compound, space group, system, theory, remark, result
yttrium aluminium monoclinic (Y4Al2O9), -, "Al vacancy, 4e site at (0.22, 0.18, 0.63), most favorable growth conditions for the defect", r2SCAN with HSE06 band edges, further charges may be stable, formation energy with Fermi level at valence band top (charge +3) 0.22 eV; formation energy with Fermi level at valence band top (charge +2) 1.37 eV; formation energy with Fermi level at valence band top (charge +1) 2.73 eV; formation energy with Fermi level at valence band top (charge 0) 4.70 eV; formation energy with Fermi level at valence band top (charge -1) 7.19 eV; formation energy with Fermi level at valence band top (charge -2) 9.66 eV
orthorhombic magnesium vanadium nitride Mg2VN3, Cmc21, "S substitutional on N, 8b position, fractional coordinates 0.15, 0.18, 0.58", HSE, further charges may be stable, transition level above valence band (+1/0) 1.97 eV; transition level below conduction band (+1/0) 1.09 eV
monoclinic MnGeTe4, P2/m, -, r2SCAN+rVV10, -, nearest neighbours (Mn–Te) 2.69 Å; nearest neighbours (Ge–Te) 2.80 Å
tetragonal scandium nickel copper silicide ScNiCuSi2(001) surface, I-4m2, "terminated by a half-occupied layer of Sc, with Si beneath", r²SCAN, -, mean surface energy 2.00 J/m²; mean tensile surface stress averaged over directions 0.6 N/m